First-principles data

formula & symmetry & system & method & remark & result \\
\hline
LiBiZr$_2$O$_6$ & P4/mmm & - & SevenNet-l3i5 (machine-learned potential) & - & lowest zone-centre optic mode frequency (negative when imaginary) -220.9 1/cm \\
CdI2-type NiO$_2$ & - & (0001)-plane biaxial strain: +1%, cell clamped out of plane & PBE+D3(BJ) & - & lowest zone-centre optic mode frequency (negative when imaginary) 473.3 1/cm \\
K2TaNbSe6 & Pmm2 & - & MACE-MPA-0 (machine-learned potential) & - & lowest zone-centre optic mode frequency (negative when imaginary) 17.60 1/cm \\
L21 VFe$_2$Al & - & - & MACE-MPA-0 (machine-learned potential) & - & lowest zone-centre optic mode frequency (negative when imaginary) 247.8 1/cm \\
Lu4AlNbO10 & Cc & - & MACE-MPA-0 (machine-learned potential) & - & lowest zone-centre optic mode frequency (negative when imaginary) 36.75 1/cm \\
FePI & Pmn2$_1$ & under uniaxial strain of -1% in the [010] direction & MACE-MPA-0 (machine-learned potential) & doubtful: it relaxed to a cell whose proportions differ from the given one's by over 8% & lowest zone-centre optic mode frequency (negative when imaginary) 65.17 1/cm \\
InAlAsSb & P$\bar{4}$m2 & - & PBEsol+D3(BJ) & - & lowest zone-centre optic mode frequency (negative when imaginary) 39.02 1/cm \\
Pb$_2$GeSiO$_8$ & Cmm2 & - & r2SCAN & - & lowest zone-centre optic mode frequency (negative when imaginary) 85.08 1/cm \\
ZrGeN$_2$ & P4/mmm & - & PBEsol & - & lowest zone-centre optic mode frequency (negative when imaginary) -159.9 1/cm \\
Ca3SbN & Pm-3m & -2% uniaxial strain along [110] & PET-OMat-S (machine-learned potential) & - & lowest zone-centre optic mode frequency (negative when imaginary) 102.3 1/cm \\
Ni3Cu3Al2 & R-3m & - & PET-OMat-S (machine-learned potential) & - & lowest zone-centre optic mode frequency (negative when imaginary) 98.24 1/cm \\
WMoS$_4$ & P$\bar{6}$m2 & uniaxial strain ∥ [0001]: +3.6%, transverse dimensions constant & PBE+D3(BJ) & - & lowest zone-centre optic mode frequency (negative when imaginary) 24.63 1/cm; relative permittivity ε$_r$ (electronic contribution, averaged over directions) 11.45 \\
Cs$_4$HgNi$_3$F$_{12}$ & R$\bar{3}$m & - & PET-OMat-S (machine-learned potential) & - & lowest zone-centre optic mode frequency (negative when imaginary) 48.16 1/cm \\
L12 Pt$_3$Ag & Pm$\bar{3}$m & (110)-plane biaxial strain: +0.5% & PBEsol & - & lowest zone-centre optic mode frequency (negative when imaginary) 122.9 1/cm \\
CdZn4S5 & I-4m2 & - & PBE & - & lowest zone-centre optic mode frequency (negative when imaginary) 34.19 1/cm \\
NbAlN$_2$ & P$\bar{3}$m1 & (0001)-plane biaxial strain: +1.2% & PBE & - & lowest zone-centre optic mode frequency (negative when imaginary) 194.5 1/cm \\
CuAu-ordered AlGaN$_2$ & - & (001)-plane biaxial strain: +1% & PBEsol & - & lowest zone-centre optic mode frequency (negative when imaginary) 254.3 1/cm \\
K$_2$PbO$_3$ & Cmcm & - & PBE & - & lowest zone-centre optic mode frequency (negative when imaginary) -106.5 1/cm \\
Sr$_2$BN$_2$Br & R$\bar{3}$m & - & PBEsol & - & lowest zone-centre optic mode frequency (negative when imaginary) 52.64 1/cm; relative permittivity ε$_r$ (electronic contribution, averaged over directions) 3.687; directionally averaged long-wavelength refractive index 1.920; birefringence n$_∥$ − n$_⊥$ relative to the optic axis 0.088 \\
GaSe & - & sheet, +2.4% biaxial strain in its plane & AM05 & - & lowest zone-centre optic mode frequency (negative when imaginary) 54.21 1/cm \\
YScH$_6$O$_6$ & P$\bar{6}$ & - & PBEsol & - & lowest zone-centre optic mode frequency (negative when imaginary) -134.9 1/cm; relative permittivity ε$_r$ (electronic contribution, averaged over directions) 3.672; directionally averaged long-wavelength refractive index 1.916; birefringence n$_∥$ − n$_⊥$ relative to the optic axis 0.108 \\
GaIn$_2$SbAs$_2$ & I$\bar{4}$m2 & - & PET-MAD-S 1.6+D3(BJ) (machine-learned potential) & - & lowest zone-centre optic mode frequency (negative when imaginary) 43.40 1/cm \\
WPt3 & I4/mmm & -0.75% biaxial strain in the (001) plane & EAM (force field) & - & lowest zone-centre optic mode frequency (negative when imaginary) 85.44 1/cm \\
ScInN$_2$ & R$\bar{3}$m & - & vdW-DF-cx & - & lowest zone-centre optic mode frequency (negative when imaginary) 138.6 1/cm \\
fluorite-type PtGa$_2$ & Fm$\bar{3}$m & (001)-plane biaxial strain: +0.8% & vdW-DF-cx & - & lowest zone-centre optic mode frequency (negative when imaginary) 158.9 1/cm \\
rutile GeO$_2$ & P4$_2$/mnm & uniaxial strain ∥ [100]: +1.6%, transverse dimensions constant & SevenNet-l3i5 (machine-learned potential) & - & lowest zone-centre optic mode frequency (negative when imaginary) 162.6 1/cm \\
Ge$_3$Sb$_4$ & P6$_3$/m & - & PBE & - & lowest zone-centre optic mode frequency (negative when imaginary) -49.31 1/cm \\
Cu$_2$AuCl$_3$ & P$\bar{3}$m1 & - & SevenNet-l3i5 (machine-learned potential) & - & lowest zone-centre optic mode frequency (negative when imaginary) -83.67 1/cm \\
Mg$_3$Cd$_3$Mn$_2$O$_8$ & Pmm2 & - & SevenNet-l3i5 (machine-learned potential) & not the ground state & lowest zone-centre optic mode frequency (negative when imaginary) 72.02 1/cm \\
PdInSn & Amm2 & - & PET-OMat-S (machine-learned potential) & - & lowest zone-centre optic mode frequency (negative when imaginary) 66.29 1/cm \\
GeSnO2 & P4mm & - & rev-vdW-DF2 & - & lowest zone-centre optic mode frequency (negative when imaginary) 70.31 1/cm \\
SnMoTe$_4$ & - & two-dimensional structure & PBE & - & lowest zone-centre optic mode frequency (negative when imaginary) 18.10 1/cm \\